Relaxed structures from a DFT study of In at the coincidence interface of Cu(001) with TiN(001)

They can include metastable forms and reference structures, such as a clean host or a free molecule. Learned potentials proposed many of the starting structures, and made any amorphous part.

A periodic cell (Cu104InN36Ti36), relaxed in r2SCAN with the first 31 atoms held:
177
Lattice="-7.5849 5.0566 0 -5.0566 -7.5849 0 3.7924 -2.5283 23.6599" pbc="T T T"
Ti -2.956 -7.203 19.231
Ti -5.434 -5.484 19.231
N -3.381 -5.057 19.236
Ti -1.305 -4.626 19.229
Ti -8.009 -3.838 19.235
Ti -3.754 -2.96 19.229
N -1.678 -2.529 19.236
Ti 0.374 -2.102 19.231
N 2.525 -1.682 19.234
Ti -2.104 -0.383 19.231
N -0.001 -0.001 19.191
Ti -4.635 1.309 19.235
N -2.529 1.681 19.234
N -0.866 -6.723 19.313
N 0.861 -4.191 19.315
N -5.921 -3.395 19.315
Ti -6.322 -1.265 19.269
N -4.193 -0.863 19.313
Cu -1.182 -6.408 21.412
Cu 1.172 -3.877 21.412
Cu -6.232 -3.709 21.412
Cu -3.877 -1.178 21.412
Cu -6.346 -6.317 21.674
Cu -3.788 -6.297 21.678
Cu -1.272 -1.289 21.678
Cu 1.286 -1.269 21.674
Cu -1.25 -8.886 21.751
Cu -3.756 -3.778 21.751
Cu -1.303 -3.808 21.751
Cu -3.809 1.3 21.751
Cu -6.322 -1.265 21.855
Cu -5.08 -6.321 1.523
Cu -10.129 -3.791 1.516
Cu -7.605 -3.781 1.514
Cu -5.061 -3.795 1.54
Cu -2.54 -3.785 1.537
Cu -7.598 -1.268 1.53
Cu -2.553 -1.266 1.542
Cu -10.114 -1.249 1.542
Cu -5.07 -1.243 1.529
Cu -7.606 1.281 1.543
Cu -5.066 1.269 1.516
Cu -2.54 1.276 1.515
Cu -7.589 3.804 1.525
Cu -3.812 -5.054 3.312
Cu -6.349 -5.046 3.289
Cu -11.39 -2.518 3.303
Cu -8.874 -2.53 3.312
Cu -6.341 -2.519 3.3
Cu -3.816 -2.512 3.317
Cu -1.28 -2.51 3.32
Cu -8.862 0.007 3.323
Cu -6.338 0.013 3.303
Cu -3.806 0.025 3.309
Cu -1.288 0.008 3.303
Cu -6.332 2.541 3.299
Cu -3.813 2.54 3.294
Cu -5.098 -6.303 5.062
Cu -10.132 -3.806 5.1
Cu -7.613 -3.799 5.08
Cu -5.109 -3.788 5.067
Cu -2.56 -3.78 5.072
Cu -10.147 -1.273 5.092
Cu -7.602 -1.268 5.077
Cu -5.087 -1.236 5.073
Cu -2.549 -1.226 5.091
Cu -0.002 -1.244 5.078
Cu -7.58 1.286 5.078
Cu -5.075 1.299 5.083
Cu -2.555 1.311 5.089
Cu -3.898 -5.056 6.828
Cu -8.86 -2.569 6.848
Cu -3.856 -2.518 6.805
Cu -1.249 -2.492 6.804
Cu -8.866 0.01 6.793
Cu -3.833 0.074 6.837
Cu -1.284 0.107 6.843
Cu -3.834 -7.605 6.856
Cu -6.382 -5.025 6.946
Cu -6.35 -2.542 6.855
Cu -6.338 0.03 6.858
Cu -6.308 2.537 6.942
Cu -8.854 -5.05 6.967
Cu -2.558 -6.345 8.444
Cu -2.585 -3.767 8.441
Cu -2.551 -1.156 8.418
Cu -5.092 -1.327 8.569
Cu -7.601 -1.197 8.585
Cu -0.07 -1.188 8.6
Cu -7.703 1.251 8.65
Cu -5.138 -6.279 8.712
Cu -7.6 -3.706 8.698
Cu -5.044 1.222 8.692
Cu -5.056 -3.815 8.799
Cu -10.072 -3.807 8.854
Cu -2.617 1.461 9.164
Cu -3.341 -5.094 10.245
Cu -1.768 -2.457 10.223
Cu -6.361 -2.474 10.411
Cu -8.929 -2.036 10.354
Cu -3.728 -0.616 10.361
Cu -6.28 -0.058 10.37
Cu -3.833 -7.414 10.462
Cu -1.288 -0.095 10.535
In 0.807 -2.409 10.684
Cu -5.667 -5.26 10.951
Cu -1.058 -4.673 10.984
Cu -7.993 -4.172 11.046
Cu -4.027 -2.954 11.022
Cu -4.47 1.499 11.094
Ti -5.041 -7.584 13
N -2.946 -7.176 12.989
N -5.48 -5.48 12.984
Ti -3.355 -5.113 12.953
N -1.242 -4.65 12.98
Ti -10.1 -4.142 13.032
N -8.008 -3.802 13.012
Ti -5.916 -3.348 13.024
N -3.794 -2.952 12.997
Ti -1.691 -2.487 12.962
N 0.427 -2.118 13.034
Ti -8.378 -1.692 12.981
N -6.312 -1.274 13.029
Ti -4.249 -0.856 12.986
N -2.08 -0.426 12.985
N -4.611 1.246 13.042
Ti -2.49 1.6 13.017
Ti -6.711 0.782 13.051
N -5.049 -7.589 15.033
N -3.363 -5.062 15.018
N -1.684 -2.538 15.024
N -2.517 1.676 15.045
Ti -2.933 -7.157 15.092
Ti -5.464 -5.476 15.073
Ti -1.269 -4.638 15.068
Ti -8.002 -3.802 15.079
N -5.894 -3.379 15.064
Ti -3.783 -2.96 15.069
Ti 0.423 -2.118 15.078
N -8.42 -1.689 15.054
Ti -6.315 -1.274 15.125
N -4.209 -0.854 15.057
Ti -2.106 -0.442 15.091
N -6.736 0.833 15.077
Ti -4.619 1.259 15.082
N -5.049 3.365 15.051
Ti -2.53 -9.266 17.163
N -2.944 -7.166 17.198
Ti -0.834 -6.742 17.192
N -5.471 -5.478 17.188
Ti -3.363 -5.069 17.16
N -1.262 -4.638 17.191
Ti 0.844 -4.224 17.187
N -8.001 -3.795 17.201
Ti -5.898 -3.367 17.186
N -3.791 -2.955 17.191
Ti -1.69 -2.524 17.162
N 0.419 -2.113 17.196
N -6.318 -1.268 17.24
Ti -4.217 -0.85 17.194
N -2.107 -0.424 17.197
Ti 0.002 -0.004 17.158
N -4.635 1.26 17.203
Ti -2.52 1.674 17.162
Cu -2.518 -7.557 23.383
Cu -0.004 -7.606 23.421
Cu -2.513 -5.083 23.426
Cu -0.032 -5.058 23.421
Cu -7.557 -5.03 23.421
Cu -5.089 -5.037 23.382
Cu 2.485 -2.55 23.42
Cu -5.038 -2.522 23.422
Cu -2.56 -2.493 23.423
Cu 0.016 -2.54 23.384
Cu -5.068 0.028 23.421
Cu -2.553 -0.022 23.384
Cu -0.008 0.004 23.406

A periodic cell (Cu104InN36Ti36), relaxed in r2SCAN with the first 31 atoms held:
177
Lattice="-7.5849 5.0566 0 -5.0566 -7.5849 0 3.7924 -2.5283 23.6599" pbc="T T T"
Ti -2.956 -7.203 19.231
Ti -5.434 -5.484 19.231
N -3.381 -5.057 19.236
Ti -1.305 -4.626 19.229
Ti -8.009 -3.838 19.235
Ti -3.754 -2.96 19.229
N -1.678 -2.529 19.236
Ti 0.374 -2.102 19.231
N 2.525 -1.682 19.234
Ti -2.104 -0.383 19.231
N -0.001 -0.001 19.191
Ti -4.635 1.309 19.235
N -2.529 1.681 19.234
N -0.866 -6.723 19.313
N 0.861 -4.191 19.315
N -5.921 -3.395 19.315
Ti -6.322 -1.265 19.269
N -4.193 -0.863 19.313
Cu -1.182 -6.408 21.412
Cu 1.172 -3.877 21.412
Cu -6.232 -3.709 21.412
Cu -3.877 -1.178 21.412
Cu -6.346 -6.317 21.674
Cu -3.788 -6.297 21.678
Cu -1.272 -1.289 21.678
Cu 1.286 -1.269 21.674
Cu -1.25 -8.886 21.751
Cu -3.756 -3.778 21.751
Cu -1.303 -3.808 21.751
Cu -3.809 1.3 21.751
Cu -6.322 -1.265 21.855
Cu -5.073 -6.311 1.528
Cu -10.124 -3.782 1.523
Cu -7.597 -3.768 1.519
Cu -5.056 -3.783 1.547
Cu -2.535 -3.775 1.535
Cu -7.587 -1.259 1.54
Cu -2.55 -1.254 1.542
Cu -10.106 -1.24 1.544
Cu -5.066 -1.233 1.54
Cu -7.598 1.29 1.546
Cu -5.059 1.273 1.521
Cu -2.533 1.286 1.52
Cu -7.583 3.816 1.527
Cu -8.859 -5.034 3.291
Cu -6.337 -5.031 3.295
Cu -3.798 -5.039 3.311
Cu -11.384 -2.503 3.314
Cu -8.865 -2.513 3.315
Cu -6.327 -2.504 3.322
Cu -3.802 -2.497 3.326
Cu -1.277 -2.493 3.313
Cu -8.852 0.025 3.323
Cu -6.329 0.031 3.326
Cu -3.793 0.034 3.322
Cu -1.281 0.022 3.31
Cu -6.327 2.553 3.302
Cu -5.093 -6.277 5.068
Cu -10.121 -3.787 5.101
Cu -7.611 -3.795 5.072
Cu -5.063 -3.783 5.079
Cu -2.537 -3.759 5.083
Cu -10.132 -1.24 5.096
Cu -7.607 -1.236 5.09
Cu -5.056 -1.223 5.094
Cu -2.521 -1.218 5.118
Cu -0.004 -1.236 5.083
Cu -7.599 1.328 5.091
Cu -5.054 1.334 5.084
Cu -2.543 1.322 5.104
Cu -3.835 -7.56 6.803
Cu -8.854 -2.568 6.842
Cu -6.331 -2.546 6.785
Cu -8.897 0.053 6.849
Cu -6.346 0.111 6.798
Cu -3.81 0.097 6.84
Cu -6.37 -4.999 6.925
Cu -3.849 -5.049 6.889
Cu -3.774 -2.526 6.851
Cu -1.229 -2.46 6.903
Cu -1.272 0.12 6.884
Cu -8.848 -5.024 7.034
Cu -6.278 2.582 6.956
Cu -5.144 -1.298 8.428
Cu -7.561 -1.144 8.443
Cu -2.558 -6.528 8.531
Cu -2.58 -1.068 8.526
Cu -2.533 -3.791 8.599
Cu -5.201 -6.137 8.745
Cu -7.494 -3.636 8.701
Cu -5.096 1.166 8.698
Cu -4.983 -3.746 8.79
Cu -7.65 1.334 8.777
In 0.173 -1.027 8.998
Cu -2.674 1.528 9.201
Cu -9.831 -4.064 9.326
Cu -3.433 -5.252 10.25
Cu -1.688 -2.352 10.288
Cu -8.61 -1.872 10.34
Cu -6.193 -2.429 10.428
Cu -4.051 -0.727 10.359
Cu -6.439 -0.019 10.387
Cu -1.818 -0.002 10.921
Cu -3.251 -7.553 10.971
Cu -5.749 -5.219 10.967
Cu -1.184 -4.572 11.016
Cu -3.893 -3.062 11.043
Cu 0.706 -2.512 11.025
Cu -8.004 -4.091 11.065
Cu -4.531 1.523 11.058
N -2.077 -0.422 12.948
N -2.971 -7.198 12.952
N -5.478 -5.479 12.988
Ti -3.376 -5.097 12.963
N -1.257 -4.662 13.004
N -8.011 -3.812 13.029
Ti -5.909 -3.345 13.027
N -3.792 -2.962 13.014
Ti -1.676 -2.521 12.965
N 0.43 -2.138 12.998
Ti -8.376 -1.698 12.974
N -6.317 -1.282 13.036
Ti -4.252 -0.859 12.98
Ti -0.005 -0.02 13.013
Ti -6.722 0.769 13.031
N -4.615 1.246 13.029
Ti -2.512 1.655 13.031
Ti -5.052 3.364 13.026
N -3.368 -5.073 15.023
N -1.684 -2.54 15.024
N 0.002 -0.013 15.023
N -5.057 3.358 15.047
Ti -2.941 -7.173 15.072
Ti -5.469 -5.473 15.076
Ti -1.274 -4.649 15.076
Ti -8.006 -3.803 15.092
N -5.896 -3.379 15.068
Ti -3.78 -2.962 15.079
Ti 0.42 -2.138 15.077
N -8.427 -1.698 15.051
Ti -6.318 -1.279 15.128
N -4.21 -0.857 15.054
Ti -2.111 -0.44 15.076
N -6.74 0.824 15.069
Ti -4.629 1.252 15.092
N -2.521 1.672 15.051
N -2.947 -7.17 17.186
Ti -0.838 -6.745 17.194
N -5.473 -5.482 17.189
Ti -3.365 -5.07 17.162
N -1.264 -4.642 17.192
Ti 0.841 -4.227 17.19
N -8.004 -3.795 17.203
Ti -5.897 -3.37 17.19
N -3.792 -2.955 17.193
Ti -1.69 -2.528 17.163
N 0.418 -2.115 17.188
Ti 2.523 -1.687 17.162
N -6.32 -1.27 17.242
Ti -4.217 -0.851 17.194
N -2.109 -0.426 17.188
Ti 0.001 -0.008 17.155
N -4.637 1.256 17.204
Ti -2.521 1.674 17.16
Cu -5.062 -7.576 23.41
Cu -2.515 -7.551 23.385
Cu -0.003 -7.602 23.423
Cu -2.51 -5.077 23.429
Cu -0.031 -5.052 23.423
Cu -7.553 -5.025 23.422
Cu -5.085 -5.033 23.386
Cu -5.033 -2.517 23.424
Cu -2.556 -2.49 23.426
Cu 0.019 -2.536 23.386
Cu 2.489 -2.544 23.422
Cu -5.065 0.034 23.422
Cu -2.549 -0.018 23.387

A periodic cell (Cu104InN36Ti36), relaxed in r2SCAN with the first 31 atoms held:
177
Lattice="-7.5849 5.0566 0 -5.0566 -7.5849 0 3.7924 -2.5283 23.6599" pbc="T T T"
Ti -2.956 -7.203 19.231
Ti -5.434 -5.484 19.231
N -3.381 -5.057 19.236
Ti -1.305 -4.626 19.229
Ti -8.009 -3.838 19.235
Ti -3.754 -2.96 19.229
N -1.678 -2.529 19.236
Ti 0.374 -2.102 19.231
N 2.525 -1.682 19.234
Ti -2.104 -0.383 19.231
N -0.001 -0.001 19.191
Ti -4.635 1.309 19.235
N -2.529 1.681 19.234
N -0.866 -6.723 19.313
N 0.861 -4.191 19.315
N -5.921 -3.395 19.315
Ti -6.322 -1.265 19.269
N -4.193 -0.863 19.313
Cu -1.182 -6.408 21.412
Cu 1.172 -3.877 21.412
Cu -6.232 -3.709 21.412
Cu -3.877 -1.178 21.412
Cu -6.346 -6.317 21.674
Cu -3.788 -6.297 21.678
Cu -1.272 -1.289 21.678
Cu 1.286 -1.269 21.674
Cu -1.25 -8.886 21.751
Cu -3.756 -3.778 21.751
Cu -1.303 -3.808 21.751
Cu -3.809 1.3 21.751
Cu -6.322 -1.265 21.855
Cu -5.041 -6.327 1.525
Cu -10.088 -3.798 1.524
Cu -7.564 -3.789 1.521
Cu -5.023 -3.804 1.541
Cu -2.502 -3.793 1.536
Cu -10.074 -1.256 1.542
Cu -7.559 -1.278 1.532
Cu -5.032 -1.253 1.536
Cu -2.514 -1.274 1.544
Cu -7.565 1.274 1.547
Cu -5.025 1.26 1.526
Cu -2.501 1.268 1.522
Cu -7.548 3.798 1.525
Cu -8.806 -5.056 3.306
Cu -6.287 -5.06 3.3
Cu -3.753 -5.064 3.317
Cu -11.332 -2.523 3.306
Cu -8.814 -2.536 3.318
Cu -6.282 -2.534 3.308
Cu -3.758 -2.531 3.321
Cu -1.225 -2.52 3.318
Cu -8.806 -0.001 3.322
Cu -6.284 -0.001 3.309
Cu -3.744 0.007 3.316
Cu -1.226 -0.004 3.307
Cu -6.277 2.533 3.304
Cu -5.011 -6.326 5.08
Cu -10.064 -3.801 5.093
Cu -7.53 -3.807 5.091
Cu -5.028 -3.815 5.084
Cu -2.483 -3.79 5.086
Cu -10.066 -1.268 5.104
Cu -7.531 -1.275 5.088
Cu -5.007 -1.268 5.075
Cu -2.46 -1.254 5.101
Cu 0.067 -1.254 5.085
Cu -7.522 1.277 5.08
Cu -5 1.279 5.076
Cu -2.462 1.28 5.1
Cu -8.78 -2.545 6.849
Cu -3.76 -2.536 6.832
Cu -8.765 0.042 6.842
Cu -6.248 -0.009 6.834
Cu -3.716 0.019 6.822
Cu -3.716 -7.629 6.899
Cu -3.789 -5.079 6.85
Cu -8.778 -5.032 6.901
Cu -6.239 -2.572 6.874
Cu -1.164 -2.507 6.86
Cu -1.145 0.055 6.888
Cu -6.27 2.536 6.904
Cu -6.284 -5.086 6.956
Cu -2.416 -6.309 8.495
Cu -2.528 -3.752 8.517
Cu -2.432 -1.148 8.467
Cu -7.578 -3.741 8.644
Cu -7.435 -1.212 8.553
Cu -4.921 -1.467 8.733
Cu 0.125 -1.313 8.73
Cu -4.903 -6.4 8.77
Cu -5.012 -3.933 8.773
In -4.982 1.244 8.798
Cu -7.658 1.251 8.854
Cu -10.028 -3.708 8.975
Cu -2.328 1.441 9.124
Cu -3.35 -5.108 10.276
Cu -1.677 -2.417 10.275
Cu -6.336 -2.691 10.384
Cu -8.72 -1.969 10.352
Cu -3.496 -0.486 10.472
Cu -1.016 -0.123 10.498
Cu -6.316 -0.279 10.568
Cu -3.542 -7.459 10.782
Cu -5.698 -5.239 10.942
Cu -1.076 -4.629 11.019
Cu -8.132 -4.241 10.996
Cu -3.982 -2.886 10.977
Cu 0.652 -2.307 10.975
Cu -4.692 1.484 11.228
N -2.997 -7.178 12.937
N -5.518 -5.474 12.974
Ti -3.395 -5.085 12.951
N -1.281 -4.64 12.995
Ti -10.139 -4.145 13.026
N -8.046 -3.799 12.996
Ti -5.946 -3.347 13.005
N -3.83 -2.944 12.983
Ti -1.717 -2.48 12.953
N 0.408 -2.123 13
Ti -8.395 -1.687 12.963
N -6.34 -1.26 13.022
Ti -4.287 -0.856 13.011
N -2.126 -0.42 13.005
Ti -0.042 -0.014 13
Ti -2.522 1.608 13.012
Ti -6.769 0.827 13.051
N -4.656 1.255 13.104
N -3.39 -5.06 15.013
N -1.708 -2.532 15.022
N -8.446 -1.686 15.045
N -0.016 -0.001 15.031
N -2.54 1.683 15.044
N -5.077 3.377 15.048
Ti -2.958 -7.148 15.075
Ti -5.49 -5.472 15.069
Ti -1.298 -4.637 15.07
Ti -8.025 -3.798 15.074
N -5.918 -3.375 15.056
Ti -3.805 -2.962 15.069
Ti 0.398 -2.113 15.079
Ti -6.345 -1.269 15.122
N -4.236 -0.852 15.067
Ti -2.136 -0.433 15.097
N -6.765 0.84 15.079
Ti -4.647 1.27 15.098
Ti -2.54 -9.258 17.163
N -2.956 -7.164 17.187
Ti -0.844 -6.742 17.191
N -5.481 -5.476 17.185
Ti -3.375 -5.066 17.158
N -1.274 -4.636 17.19
Ti 0.827 -4.224 17.192
N -8.012 -3.792 17.199
Ti -5.911 -3.365 17.187
N -3.804 -2.953 17.19
Ti -1.7 -2.52 17.164
N 0.408 -2.109 17.191
N -6.33 -1.266 17.238
Ti -4.228 -0.852 17.194
N -2.118 -0.422 17.2
Ti -0.009 -0.003 17.157
N -4.647 1.263 17.21
Ti -2.526 1.678 17.164
Cu -5.045 -7.586 23.411
Cu -2.501 -7.56 23.384
Cu 0.016 -7.613 23.421
Cu -2.493 -5.089 23.425
Cu -0.013 -5.058 23.423
Cu -7.537 -5.033 23.42
Cu -5.069 -5.043 23.387
Cu 2.504 -2.552 23.424
Cu -5.017 -2.522 23.421
Cu -2.538 -2.499 23.43
Cu 0.034 -2.544 23.386
Cu -5.046 0.022 23.422
Cu -2.532 -0.025 23.387

A slab (Cu104InN36Ti36), relaxed in r2SCAN with the first 31 atoms held:
177
Lattice="-7.5849 5.0566 0 -5.0566 -7.5849 0 0 0 35.75" pbc="T T F"
Ti -5.434 -5.484 12.796
N -3.381 -5.057 12.801
Ti -8.009 -3.838 12.8
Ti -3.754 -2.96 12.795
Ti -10.541 -2.147 12.797
Ti -6.322 -1.265 12.835
Ti -2.104 -0.383 12.797
N -0.001 -0.001 12.756
Ti -8.89 0.43 12.795
Ti -4.635 1.309 12.8
N -2.529 1.681 12.799
N -9.263 2.527 12.801
Ti -7.211 2.954 12.796
N -5.06 3.374 12.799
N -5.921 -3.395 12.881
N -8.451 -1.667 12.879
N -4.193 -0.863 12.879
N -6.724 0.865 12.881
Cu -6.232 -3.709 14.977
Cu -8.767 -1.352 14.977
Cu -3.877 -1.178 14.977
Cu -6.413 1.179 14.977
Cu -6.346 -6.317 15.24
Cu -1.272 -1.289 15.243
Cu -11.373 -1.241 15.243
Cu -6.299 3.787 15.24
Cu -8.835 -3.83 15.317
Cu -3.756 -3.778 15.316
Cu -8.888 1.248 15.316
Cu -3.809 1.3 15.317
Cu -6.322 -1.265 15.42
N -5.481 -5.48 6.498
N -8.008 -3.793 6.499
N -3.796 -2.952 6.499
N -10.537 -2.108 6.498
N -6.323 -1.266 6.51
N -2.108 -0.424 6.498
N -8.849 0.42 6.499
N -4.637 1.261 6.499
N -7.164 2.949 6.498
Ti -1.691 -2.531 6.649
Ti -10.954 -0.001 6.649
Ti -0.002 -0.002 6.641
Ti -2.531 1.687 6.649
Ti -5.058 3.366 6.649
Ti -5.899 -3.369 6.661
Ti -8.425 -1.69 6.661
Ti -4.22 -0.842 6.661
Ti -6.746 0.837 6.661
N -5.9 -3.369 8.628
N -1.689 -2.529 8.605
N -8.426 -1.688 8.629
N -4.219 -0.843 8.628
N -10.956 -0.002 8.605
N -0.002 -0.001 8.594
N -6.745 0.838 8.628
N -2.53 1.686 8.606
N -5.059 3.368 8.606
Ti -5.478 -5.475 8.656
Ti -8.005 -3.792 8.66
Ti -3.796 -2.948 8.66
Ti -10.532 -2.11 8.656
Ti -6.323 -1.266 8.674
Ti -2.114 -0.422 8.656
Ti -8.849 0.417 8.66
Ti -4.64 1.261 8.66
Ti -7.167 2.944 8.655
Ti -5.904 -3.371 10.73
Ti -1.689 -2.526 10.706
Ti -8.428 -1.686 10.731
Ti -4.218 -0.845 10.732
Ti -10.957 -0.004 10.706
Ti -0.002 -0.001 10.709
Ti -6.741 0.84 10.73
Ti -2.529 1.685 10.707
Ti -5.06 3.369 10.708
N -5.477 -5.478 10.764
N -8.006 -3.792 10.776
N -3.797 -2.949 10.774
N -10.535 -2.111 10.765
N -6.323 -1.265 10.803
N -2.111 -0.42 10.765
N -8.849 0.419 10.773
N -4.639 1.261 10.775
N -7.169 2.947 10.764
Cu -7.554 -5.037 17.003
Cu -5.081 -5.046 16.961
Cu -7.583 -2.557 17
Cu -10.1 -2.506 16.961
Cu -5.033 -2.528 16.997
Cu -2.549 -2.5 17.005
Cu -10.094 -0.034 17.001
Cu -7.612 -0.005 16.997
Cu -5.061 0.022 16.999
Cu -2.545 -0.026 16.961
Cu -0.001 -0.002 16.988
Cu -7.565 2.512 16.963
Cu -5.091 2.504 16.999
Cu -6.323 -6.332 18.77
Cu -8.864 -3.8 18.778
Cu -6.309 -3.792 18.79
Cu -3.792 -3.81 18.776
Cu -11.384 -1.266 18.774
Cu -8.846 -1.277 18.787
Cu -6.322 -1.267 18.779
Cu -3.799 -1.258 18.787
Cu -1.259 -1.269 18.773
Cu -8.853 1.27 18.78
Cu -6.332 1.256 18.786
Cu -3.782 1.263 18.775
Cu -6.317 3.795 18.77
Cu -7.583 -5.06 20.566
Cu -5.06 -5.068 20.573
Cu -10.119 -2.53 20.573
Cu -7.587 -2.539 20.569
Cu -5.051 -2.532 20.572
Cu -2.534 -2.533 20.566
Cu -10.111 -0.007 20.574
Cu -7.589 -0.006 20.573
Cu -5.057 0 20.573
Cu -2.526 -0.007 20.569
Cu -7.581 2.529 20.566
Cu -5.059 2.518 20.569
Cu -7.585 5.051 20.573
Cu -6.323 -6.33 22.356
Cu -8.85 -3.803 22.353
Cu -6.321 -3.796 22.357
Cu -3.793 -3.801 22.353
Cu -11.379 -1.27 22.368
Cu -8.848 -1.272 22.357
Cu -6.32 -1.272 22.352
Cu -3.792 -1.267 22.362
Cu -1.266 -1.274 22.355
Cu -8.847 1.264 22.353
Cu -6.324 1.257 22.362
Cu -3.79 1.259 22.358
Cu -6.319 3.786 22.356
Cu -7.583 -5.066 24.148
Cu -5.061 -5.06 24.146
Cu -10.109 -2.54 24.146
Cu -7.586 -2.534 24.147
Cu -2.532 -2.538 24.147
Cu -10.107 -0.002 24.145
Cu -5.057 -0.007 24.149
Cu -7.582 2.523 24.148
Cu -7.59 5.044 24.147
Cu -5.054 -2.534 24.151
Cu -7.584 -0.01 24.151
Cu -2.529 -0.007 24.153
Cu -5.057 2.518 24.151
Cu -6.316 -6.328 25.949
Cu -8.845 -3.805 25.942
Cu -6.323 -3.796 25.943
Cu -3.791 -3.806 25.948
Cu -11.377 -1.271 25.923
Cu -8.852 -1.274 25.948
Cu -6.32 -1.274 25.948
Cu -3.791 -1.271 25.949
Cu -1.268 -1.277 25.943
Cu -8.844 1.261 25.942
Cu -6.322 1.255 25.948
Cu -3.791 1.257 25.948
Cu -6.32 3.789 25.948
Cu -7.587 -5.064 27.684
Cu -5.076 -5.045 27.699
Cu -10.091 -2.559 27.697
Cu -7.581 -2.538 27.685
Cu -5.054 -2.535 27.684
Cu -2.527 -2.534 27.684
Cu -10.091 0.012 27.697
Cu -7.582 -0.009 27.683
Cu -5.056 -0.008 27.677
Cu -2.529 -0.008 27.684
Cu -0.018 -0.028 27.697
Cu -7.585 2.518 27.685
Cu -5.058 2.517 27.682
In -11.369 -1.272 29.668
